First-principles data

formula  space group  system  functional  remark  result
AlN  Fm-3m  Sn substituting for Al, 1 in 16  SCAN  doubtful: the moment doesn't fit the electron count, so bands are partly filled on this k-mesh  M$_{tot}$ per cell 0.594 μ_B; largest local magnetic moment (spin contribution) 0.247 μ_B
MgB$_{2}$TiO$_{6}$  R$\bar{3}$  Ag-for-Mg substitution, 1 of 4 replaced  AM05  -  M$_{tot}$ per cell 1 μ_B; largest local magnetic moment (spin contribution) 0.428 μ_B
palmierite-type Sr$_{3}$P$_{2}$O$_{8}$  -  F-for-O substitution (2-fold site), dopant: F, 12.5%  rVV10  -  M$_{tot}$ per cell 1 μ_B; largest local magnetic moment (spin contribution) 0.276 μ_B
AlGa$_{3}$In$_{2}$N$_{6}$  P3m1  neutral vacant Ga site (site 1 of 3), simulation box of 36 atoms  r2SCAN+D4  doubtful: the moment doesn't fit the electron count, so bands are partly filled on this k-mesh  M$_{tot}$ per cell 2.75 μ_B; largest local magnetic moment (spin contribution) 0.598 μ_B
CuInSn2P4  I-4  neutral Sn vacancy (site 1 of 2), 32-atom cell  GGA-PBEsol  -  M$_{tot}$ per cell 0.010 μ_B; largest local magnetic moment (spin contribution) 0.000 μ_B
cubic SrTiO3  Pm-3m  neutral Ti-on-Sr antisite, 35-atom cell  GGA-PBEsol  doubtful: the moment doesn't fit the electron count, so bands are partly filled on this k-mesh  M$_{tot}$ per cell 1.778 μ_B; largest local magnetic moment (spin contribution) 1.424 μ_B
Si$_{4}$CGe$_{3}$  Pm  S-for-C substitution (site 2 of 2), 1 of 4 replaced  GGA-PBEsol  doubtful  M$_{tot}$ per cell 0.423 μ_B; largest local magnetic moment (spin contribution) 0.035 μ_B
Ga$_{2}$In$_{2}$AsP$_{3}$  R3m  neutral vacant In site (next to 1 As and 3 P), simulation box of 32 atoms  GGA-PBE  doubtful: the moment doesn't fit the electron count, so bands are partly filled on this k-mesh  M$_{tot}$ per cell 0.643 μ_B; largest local magnetic moment (spin contribution) 0.052 μ_B
epsilon-FeSi  P213  P substituting for Si, 25% P  rSCAN  doubtful: the moment doesn't fit the electron count, so bands are partly filled on this k-mesh  M$_{tot}$ per cell 3.255 μ_B; largest local magnetic moment (spin contribution) 1.024 μ_B
WSSe  -  P-for-S substitution in a sheet, 1 of 12 replaced  GGA-PBE  -  M$_{tot}$ per cell 1 μ_B; largest local magnetic moment (spin contribution) 0.171 μ_B
chalcopyrite AlCuS$_{2}$  -  Si-for-Al substitution, 1 of 8 replaced  GGA-PBE  doubtful  M$_{tot}$ per cell 0.110 μ_B; largest local magnetic moment (spin contribution) 0.021 μ_B
dolomite-type BaB$_{2}$TiO$_{6}$  R$\bar{3}$  neutral vacant B site, simulation box of 30 atoms  GGA-PBEsol  doubtful: the moment doesn't fit the electron count, so bands are partly filled on this k-mesh  M$_{tot}$ per cell 2.873 μ_B; largest local magnetic moment (spin contribution) 0.553 μ_B
zincblende AlP  F$\bar{4}$3m  S-for-P substitution, 1 of 16 replaced  r²SCAN  doubtful  M$_{tot}$ per cell 0.006 μ_B; largest local magnetic moment (spin contribution) 0.000 μ_B
Sn$_{2}$GeSiO$_{8}$  Imm2  Bi-for-Sn substitution (site 2 of 2), dopant: Bi, 16.7%  GGA-PBE  doubtful  M$_{tot}$ per cell 0.105 μ_B; largest local magnetic moment (spin contribution) 0.023 μ_B
AlInPAs  P3m1  neutral vacant As site (site 3 of 3), simulation box of 36 atoms  DFT-LDA  doubtful  M$_{tot}$ per cell 0.333 μ_B; largest local magnetic moment (spin contribution) 0.084 μ_B
MgZnO2  R-3m  neutral Zn vacancy, under -3% of biaxial strain in the (0001) plane ({111} on the underlying cubic axes), 28-atom cell  GGA-PBEsol  doubtful: the moment doesn't fit the electron count, so bands are partly filled on this k-mesh  M$_{tot}$ per cell 0.795 μ_B; largest local magnetic moment (spin contribution) 0.052 μ_B
ScLiTe$_{4}$  P2$_{1}$/c  Sb-for-Te substitution (next to 1 Li, 2 Sc and 1 Te), 1 of 16 replaced  GGA-PBE  doubtful: the moment doesn't fit the electron count, so bands are partly filled on this k-mesh  M$_{tot}$ per cell 0.554 μ_B; largest local magnetic moment (spin contribution) 0.302 μ_B
α-Si$_{3}$N$_{4}$  P31c  neutral vacant N site (site 4 of 4), simulation box of 28 atoms  PBE+D4  -  M$_{tot}$ per cell 1 μ_B; largest local magnetic moment (spin contribution) 0.270 μ_B
3C-SiC  F-43m  P substituting for C, 3.7% P  GGA-PBE  doubtful  M$_{tot}$ per cell 0.304 μ_B; largest local magnetic moment (spin contribution) 0.002 μ_B
Ge$_{3}$Si$_{3}$N$_{8}$  Imm2  Bi-for-Ge substitution (4-fold site), 1 of 6 replaced  r²SCAN  doubtful  M$_{tot}$ per cell 0.248 μ_B; largest local magnetic moment (spin contribution) 0.051 μ_B
ZnMgCl$_{4}$  P$\bar{4}$m2  Se-for-Cl substitution (next to 2 Zn), dopant: Se, 12.5%  DFT-LDA  -  M$_{tot}$ per cell 1 μ_B; largest local magnetic moment (spin contribution) 0.410 μ_B
C  Ia-3  Al substituting for C, 1 in 32  SCAN  -  M$_{tot}$ per cell 1 μ_B; largest local magnetic moment (spin contribution) 0.224 μ_B
GaCoNa$_{2}$O$_{4}$  C2/m  N-for-O substitution (next to 2 Co and 1 Ga), 1 of 16 replaced  GGA-PBEsol  -  M$_{tot}$ per cell 1 μ_B; largest local magnetic moment (spin contribution) 0.300 μ_B
CuCrS2  R3m  neutral S-on-Cu antisite, 28-atom cell  GGA-PBEsol  -  M$_{tot}$ per cell 20 μ_B; largest local magnetic moment (spin contribution) 2.783 μ_B
TiHfGe$_{2}$Te$_{8}$  Cm  neutral vacant Ge site (next to 3 Te and 1 Ti), simulation box of 36 atoms  r2SCAN+rVV10  doubtful: the moment doesn't fit the electron count, so bands are partly filled on this k-mesh  M$_{tot}$ per cell 1.348 μ_B; largest local magnetic moment (spin contribution) 0.281 μ_B
LaTaO4  Cmc21  neutral La vacancy, 24-atom cell  GGA-PBE  -  M$_{tot}$ per cell 1 μ_B; largest local magnetic moment (spin contribution) 0.460 μ_B
WMoO$_{6}$  P4mm  neutral vacant W site, simulation box of 32 atoms  DFT-LDA  -  M$_{tot}$ per cell 3.993 μ_B; largest local magnetic moment (spin contribution) 1.131 μ_B
ZnCd$_{4}$MgSe$_{6}$  Cm  neutral vacant Cd site (site 4 of 4), simulation box of 36 atoms  GGA-PBEsol  doubtful  M$_{tot}$ per cell 0.257 μ_B; largest local magnetic moment (spin contribution) 0.046 μ_B
AlInSb$_{2}$  R3m  neutral vacant Sb site (next to 1 Al and 3 In), simulation box of 28 atoms  GGA-PBE  doubtful  M$_{tot}$ per cell 0.167 μ_B; largest local magnetic moment (spin contribution) 0.012 μ_B
GeSi$_{5}$C$_{6}$  P3m1  P-for-C substitution (site 6 of 6), 1 of 24 replaced  mBJ  doubtful  M$_{tot}$ per cell 0.000 μ_B; largest local magnetic moment (spin contribution) 0.000 μ_B
Bi2Sb2SeS3Te2  -  neutral Te vacancy (next to 2 Bi and 4 Sb) in a sheet, 20-atom cell  WC  doubtful  M$_{tot}$ per cell 0.203 μ_B; largest local magnetic moment (spin contribution) 0.031 μ_B
beta-RuP4  P-1  neutral P vacancy (site 2 of 6), 30-atom cell  r²SCAN  doubtful  M$_{tot}$ per cell 1 μ_B